Calculated properties

1. Th5Be3Si3 (space group #38): r²SCAN volume 21.9 Å3/atom
2. Mg3TiSe5 (space group #164): r2SCAN+rVV10 volume 21.0 Å3/atom
3. Sr3Cu2Tc3O10 (space group #2): r2SCAN+U compression modulus 172 GPa
4. La3Sc2AlO9 (space group #2): r²SCAN volume 12.5 Å3/atom